Computed values

SiOCH model surface of methylated a-SiO₂ (2.8 Si-CH₃/nm², 1.4 OH/nm²), reaction O-H* + CoCp2 → O-Co(C5H5)* + CpH (CoCp2 = bis(cyclopentadienyl)cobalt) at a full inhibitor layer of acetic acid (bound by AcOH + OH* → C2H3O2* + H2O; 0.7 per nm²), at a gas pressure of 10 Pa, in a 1.45 nm² simulation cell
functional: transition-state theory on r2SCAN+rVV10
remark: not checked against measurements; from a constrained structure, not a true saddle; one patch of a glass that a learned potential made; the slab may have a lower form; the true top may be higher; with estimated vibrations
log10 of the net turnover frequency in s⁻¹ at 150 °C, neglecting competing reactions: -13.7
log10 of the net turnover frequency in s⁻¹ at 250 °C, neglecting competing reactions: -11.0
log10 of the net turnover frequency in s⁻¹ at 350 °C, neglecting competing reactions: -9.2